Computed values

With r2SCAN, we obtain for Si-site Sn at a full 60° dislocation in silicon (Si) in Fd-3m (Burgers vector 1/2⟨110⟩, line along ⟨110⟩, glide plane (111), core structure: glide set, with a 5/7 ring and its core atoms paired along the line, one defect per 15.4 Å of line) a dNN(Sn) at the dislocation core, q = 0 of 2.57 Å, a Löwdin charge on Sn at the dislocation core in charge state 0 of 0.16 e, a lowest-energy site to core center distance (q = 0) of 3.7 Å and an excess Voronoi volume, in the undecorated dislocation core, of the lowest-energy site for defect charge 0 of 13.2 %.